Calculated properties

Nb2Au (Fmmm) by r2SCAN meta-GGA => lattice parameter along the a axis 3.612 Å, lattice constant b 4.289 Å, lattice constant c 13.63 Å, calculated density 12.04 g/cm3, average nearest-neighbour interatomic distance 2.804 Å, mean interatomic distance between niobium and its 12 nearest neighbouring atoms 2.944 Å
L10 NbIr, Rh$_\text{Nb}$ defect, x_Rh = 12.5% by r2SCAN meta-GGA => lattice parameter along the a axis 2.851 Å, lattice constant c 3.852 Å, average nearest-neighbor distance at the 12-coordinate dopant site 2.765 Å, ΔV/V (per-atom volumes) -1.143 %
In$_2$GaBAs$_4$ (No. 6), Te$_\text{As}$ defect (site 7 of 8), substitution level 1/16 by r2SCAN meta-GGA => lattice parameter along the a axis 7.050 Å, lattice constant b 4.044 Å, lattice constant c 13.38 Å, average nearest-neighbor distance at the 4-coordinate dopant site 2.809 Å, ΔV/V (per-atom volumes) 2.289 %
M-type GdTaO$_4$, Rh$_\text{Ta}$ defect, substitution level 1/4 by DFT (PBEsol) => lattice parameter along the a axis 6.920 Å, lattice constant b 10.97 Å, lattice constant c 5.041 Å, average nearest-neighbor distance at the 4-coordinate dopant site 1.910 Å, ΔV/V (per-atom volumes) -0.496 %
21R-SiC (R3m), N substituting for C (site 3 of 7), 4.76% N by r2SCAN meta-GGA => lattice parameter along the a axis 3.074 Å, lattice constant c 52.72 Å, average nearest-neighbor distance at the 4-coordinate dopant site 1.908 Å, ΔV/V (per-atom volumes) -0.536 %
Sc$_4$CSb$_2$ (No. 139), Bi$_\text{Sb}$ defect, substitution level 1/10 by r2SCAN meta-GGA => lattice parameter along the a axis 4.456 Å, lattice constant c 14.83 Å, average nearest-neighbor distance at the 9-coordinate dopant site 3.147 Å, ΔV/V (per-atom volumes) 0.448 %
Ti-Al compound Ti$_3$Al$_2$ (No. 166), vanadium atom occupying a Ti lattice site (next to 6 Al and 8 Ti), substitution level 1/21 by r2SCAN meta-GGA (remark: doubtful) => lattice parameter along the a axis 4.481 Å, lattice constant c 14.18 Å, average nearest-neighbor distance at the 14-coordinate dopant site 2.942 Å, ΔV/V (per-atom volumes) -0.417 %
K2RbP (#225) by HSE06 hybrid DFT => lattice parameter along the a axis 8.032 Å, calculated density 2.495 g/cm3, average nearest-neighbour interatomic distance 3.478 Å, shortest interatomic distance d$_{min}$ 3.478 Å
α-Ga$_2$O$_3$ (No. 167), B$_\text{Ga}$ defect, substitution level 1/16 by r2SCAN meta-GGA => lattice parameter along the a axis 4.946 Å, lattice constant c 13.58 Å, average nearest-neighbor distance at the 6-coordinate dopant site 2.138 Å, ΔV/V (per-atom volumes) -0.536 %
Ba-Pt-Zn compound BaPtZn (No. 194), In$_\text{Zn}$ defect, substitution level 1/12 by r2SCAN meta-GGA => lattice parameter along the a axis 4.449 Å, lattice constant c 18.50 Å, average nearest-neighbor distance at the 3-coordinate dopant site 2.671 Å, ΔV/V (per-atom volumes) 1.339 %
Zn$_4$STe$_3$ (No. 156), Ga$_\text{Zn}$ defect (site 4 of 4), substitution level 1/16 by r2SCAN meta-GGA => lattice parameter along the a axis 4.211 Å, lattice constant c 13.83 Å, average nearest-neighbor distance at the 4-coordinate dopant site 2.695 Å, ΔV/V (per-atom volumes) 1.034 %
cobalt gold sulfide Co$_2$AuS$_4$ (No. 141) by r2SCAN meta-GGA => lattice parameter along the a axis 6.832 Å, lattice constant c 9.667 Å
Rh2CuAl8 (C2/m) by r2SCAN meta-GGA => lattice parameter along the a axis 6.943 Å, lattice constant b 13.57 Å, lattice constant c 4.696 Å
strontium calcium oxide Sr$_2$CaO$_3$ (No. 164), Rb$_\text{Sr}$ defect, substitution level 1/8 by r2SCAN meta-GGA => lattice parameter along the a axis 3.577 Å, lattice constant c 8.822 Å, average nearest-neighbor distance at the 6-coordinate dopant site 2.715 Å, ΔV/V (per-atom volumes) 1.764 %
ZrRhPdNi (Pmmm) by DFT (PBEsol) => lattice parameter along the a axis 3.818 Å, lattice constant b 3.820 Å, lattice constant c 3.957 Å
Y$_8$Ge$_5$Sn (No. 82), Al$_\text{Ge}$ defect (site 1 of 2), x_Al = 5% by r2SCAN meta-GGA => lattice parameter along the a axis 8.962 Å, lattice constant c 8.895 Å, average nearest-neighbor distance at the 8-coordinate dopant site 3.114 Å, ΔV/V (per-atom volumes) 0.401 %